At the RPBE//rev-vdW-DF2 level, the reaction AlHF* → AlF* + H* on Al-terminated γ-TiAl(110) (remark: this method puts whole depositions too far uphill) shows a reaction energy (each species adsorbed separately) of -0.37 eV. At the r2SCAN with half a core hole level, an O atom (neighbours Zn at 1.93 Å (which has 4 O), Zn at 1.94 Å (4 O), In at 2.01 Å (5 O), Zn at 2.16 Å (5 O)) in a-InGaZnO (In:Ga:Zn = 4:1:1) (defect-free, quenched sample 1, 1 eV broadening, energy scale calibrated to ZnO's measured peak) (remark: such values missed their lab check; a learned potential made the glass) shows an onset of the O K-edge absorption (where the cross-section reaches 0.25 Mb) of 531.60 eV, a centroid of the O K-edge absorption (over 528 to 548 eV) of 539.20 eV, a peak energy of the O K-edge absorption (1st of 4 peaks) of 534.2 eV, a peak energy of the O K-edge absorption (2nd of 4 peaks) of 537.5 eV, a peak energy of the O K-edge absorption (3rd of 4 peaks) of 539.5 eV and a peak energy of the O K-edge absorption (4th of 4 peaks) of 547.0 eV. According to DFT (r2SCAN), W on Hf's site next to interstitial H in monoclinic HfO2 [P21/c] (in its lowest form at each charge) (remark: not checked against measurements) has a transition level above valence band (+1/0) of 2.52 eV, a pressure coefficient of the transition level's height above the valence band (+1/0) of -6 meV/GPa and a pressure coefficient of the transition level's depth below the conduction band (+1/0) of 12 meV/GPa. According to r2SCAN+rVV10, the reaction HfCpCl3 → Hf(C5H5)Cl2* + Cl* (HfCpCl3 = trichloro(cyclopentadienyl)hafnium) at a full inhibitor layer of acetylacetone (enol) (bound by Hacac → C5H7O2* + ½ H2; 2.5 per nm²) on bare (0001) face of ruthenium (1.57 nm² cell) (remark: not checked against measurements; the inhibitors move aside, over an unknown barrier) has a reaction energy (from the separated reactants to the adsorbed products) of -0.28 eV. At the r2SCAN+rVV10 level, the reaction La(py)* + 3 Cl* → La vacancy + LaCl3(py)(g) (py = pyridine) at a top La atom (originally bonded to 8 Cl) on LaCl3(10-10) (1.96 nm² cell) (remark: not checked against measurements) shows a desorption energy of the etch product of 4.84 eV. According to rev-vdW-DF2, the elementary step Ti(N(CH₃)₂)_ad → Ti_ad + N(CH₃)₂_ad on aluminum-terminated Al₃Ti(110) (remark: the program warned about an electronic state) has a Ti-N distance in the transition state (breaking bond) of 2.89 Å, a magnitude of the transition state's imaginary frequency (rigid slab) of 114 cm-1, a net Bader charge on the adsorbate in the transition state of -0.20 e and a zero-point correction to the forward barrier of -0.03 eV. At the hybrid DFT (HSE06) level, oxygen vacancy near the interface of (0001)-oriented GaN with Al₂O₃ (2.9 Å into the amorphous Al2O3 from interface 2, the N face, (000-1), of GaN against Al2O3, at a site bonded to 3 Al) (remark: one site in one model; includes a wider rearrangement of the stack; a lower structure may be missing; this method missed its lab check) shows an effective correlation energy U (charge +1) of -0.71 eV. At the r2SCAN + Landauer transport level, the 56° asymmetrical (1̄ 1 1̄0)//(1 0 1) boundary in C11b-structured MoSi₂ (remark: this method missed its lab check on pure metals' clean boundaries; a form of nearly equal energy has another resistance; sensitive to the cell, as the crystal has few channels) shows a specific resistance of 22.5 fΩ m², a mean electron reflection probability (incident from the (-1 1 -10) grain) of 74.8 %, a mean electron reflection probability (incident from the (1 0 1) grain) of 73.8 % and a Landauer conductance per area of 0.03303 ×10¹⁵ S/m². At the r2SCAN (VASP) level, N on C's site at the single Shockley stacking fault (3,1) on (0001) in SiC [P63mc] (4H polytype, Zhdanov numbers counted towards the Si face, charge +1) (remark: not checked against measurements; uncertain by about 0.005 eV from the potential step across the fault) shows a segregation energy (on the site nearest the fault plane, negative if bound, from the bulk's hexagonal site, from the side of the polar fault on which the guest's energy is lower) of 0.113 eV and a segregation energy (on the lowest site near the fault, negative if bound, from the bulk's hexagonal site, from the side of the polar fault on which the guest's energy is lower) of 0.002 eV. At the r2SCAN+rVV10 level, germanium-doped ZrO₂, monoclinic P21/c polymorph, 6.25% cation-site doping (clamped to the polar phase's (001) plane at +3% biaxial strain, in its own lowest orientation, one quasi-random Zr30Ge2O64 cell) (remark: not checked against measurements) shows a shortest edge of the pseudocubic cell of 5.082 Å, a middle edge of the pseudocubic cell of 5.193 Å and a longest edge of the pseudocubic cell of 5.455 Å. According to r2SCAN+rVV10, perovskite-phase SrTiO₃ with Zr occupying 1 of the Ti sites in 4 formula units ((111) film clamped to the lattice of SrRuO3, space group P1, pseudocubic axes a ≤ b ≤ c) (remark: not checked against measurements; for one orientation of the dopants; omits the quantum motion that keeps real SrTiO3 non-polar; includes local shifts around the defects) has a mean polar displacement of Ti along a of 0.018 Å, a mean polar displacement of Ti along b of 0.021 Å and a mean polar displacement of Ti along c of 0.072 Å. At the ωB97M-V//ωB97X-D3(BJ) level, gaseous Fe(C4H6) (name: (butadiene)iron) (remark: the triplet is spin-contaminated, so the true gap may differ much) shows an electronic energy of the triplet relative to the quintet of 0.31 eV. According to HSE06 on r2SCAN+rVV10 geometries, the 6-cation-layer free-standing (110) slab of NaCl-type AlN (Fm-3m) (bare) (remark: not checked against measurements; the k-mesh can miss a band edge) has an electron affinity (from the bulk band edge, mean of both faces) of -0.14 eV. According to PW6B95-D3(BJ)//ωB97X-D3(BJ), the protonolysis reaction SiH₃N(CH₃)₂(g) + HCl(g) → SiH₂ClN(CH₃)₂(g) + H₂(g) (remark: the same calculation in ωB97M-V missed its lab check on activation energies) has an activation enthalpy at 298 K (from separated reactants, singlet path) of 102.6 kJ/mol. At the r2SCAN+rVV10 level, an N atom (bonded to 2 H and C) of gaseous isopropylamine (iPrNH2) (isolated molecule) shows a bond length N-H of 1.01 Å and a bond length N-C of 1.47 Å. At the ωB97M-V//ωB97X-D3(BJ) level, the gas-phase dissociative ionization e⁻ + ReO(NMe2) → ReO + NMe2⁺ + 2 e⁻ (remark: not checked against measurements; a ground state's spin is unsure; lacks the spin-orbit correction; the ion is taken intact, though it has a lower isomer) shows a thermochemical threshold energy at 0 K of 12.69 eV. According to scalar-relativistic CCSD(T), a free pair of neutral barium and iridium atoms (lowest electronic state found, relative to the separate atoms) (remark: not checked against measurements; lacks spin-orbit coupling, which matters here) has an interaction energy (1.2 Å apart) of 130.5 eV, an interaction energy (1.3 Å apart) of 80.90 eV, an interaction energy (1.4 Å apart) of 49.45 eV, an interaction energy (1.5 Å apart) of 29.33 eV, an interaction energy (1.6 Å apart) of 16.42 eV and an interaction energy (1.8 Å apart) of 3.084 eV. At the B3LYP-D4/C-PCM with no outer waters level, [Zn(C₃H₄N₂)₂(H₂O)₄]²⁺(aq) (octahedral, singlet, ligand bound by 2 ring N, protonated at ring N ×2; ligand, in any protonation state: imidazole) shows a O-H bond length of the most positive H of 0.971 Å, a zero-point energy of 639.6 kJ/mol and a coordination number of Zn of 6. At the r2SCAN+rVV10 level, aluminum-doped wurtzite Zn₀.₆₇Mg₀.₃₃O (12.5% of the cation sites) with 6.25% compensating cation vacancies (stress-free, one quasi-random Zn23Mg16Al6O48 cell) (remark: not checked against measurements) shows a longitudinal sound speed along c at open circuit of 6.67 km/s. According to r2SCAN on r2SCAN+rVV10 geometries, the reaction Si-CH3 + HF → Si-F + CH4 of one molecule with one Si-CH3 bond in porous organosilicate glass (SiCOH) with two methyl groups to three Si (modelled as Si27C18O45H54) (at one 1.84 Å bond picked as typical, with the attacked Si bonded to 3 O and 1 C, and the leaving C to 3 H and 1 Si at angles of 110°, 111° and 112° to the bond) (remark: the same calculation in r2SCAN+rVV10 missed its lab check on reaction energies; the glass is a bond-switching model) has a reaction energy (from the free gas and the empty glass, with the by-product removed to the gas, negative if favourable) of -1.66 eV. According to ωB97M-V//ωB97X-D3(BJ), the gas-phase dissociation Mo(NtBu)Me2 → Mo(NtBu)Me + CH3 (remark: not checked against measurements) has a bond dissociation energy at 0 K of 2.66 eV. At the DFT-PBEsol level, the band of the Hf-N stretch of N bonded to two C and Hf (mixed with the rock of CH3 bonded to N; 3 modes per cell) at the reacting site after the step O-H* + Hf(NEtMe)4 → O-Hf(NEtMe)3* + HNEtMe on Si(100)-(2×1), with one OH and one H on each dimer, and every OH on the same side of the row (1.2 nm² cell) (remark: the product may have lower forms) shows a mean length of the stretching bonds of 2.036 Å. According to PBEsol ΔSCF on r2SCAN+rVV10 geometries, a surface Si atom (bonded to 3 N, and to N of the adsorbate; 0.2 Å below the adsorbate-free surface's top heavy atom) beside intact adsorbed HNMe2 on bare β-Si3N4(0001) (coverage 0.67 per nm²) (remark: its lab check passed, but had no case like this; the surface is metastable, as it has a lower form) has a core-level Si 2p3/2 binding energy (from the vacuum level of the adsorbate-free surface, calibrated to one measured line) of 106.79 eV and a core-level Si 2p3/2 binding-energy shift (relative to the substrate's own line) of 0.07 eV. According to rev-vdW-DF2, an isolated Bi atom adsorbed on the clean α-Al₂O₃(0001) surface (unreacted with the surface) (remark: the same calculation in r2SCAN+rVV10 missed its lab check) has a binding energy against the free atom (positive if bound) of 1.10 eV.